DFT (r2SCAN) run on NaPdAu3C6N6 (space group P312), at 12 GPa finished: a = 5.590 Å, c = 8.317 Å, ρ = 6.466 g/cm3, mean nearest-neighbour (NN) spacing = 1.428 Å, shortest Pd–neighbor distance in the first coordination shell = 2.108 Å, distance from Pd to its farthest first-shell neighbor = 2.108 Å
DFT (r2SCAN) run on HfSc₂Pt₂Ag₃ (space group Amm2), pressurized to 5 GPa finished: a = 3.206 Å, cell length b = 12.51 Å, c = 7.235 Å, ρ = 11.24 g/cm3, mean nearest-neighbour (NN) spacing = 2.737 Å, shortest Hf–neighbor distance in the first coordination shell = 2.695 Å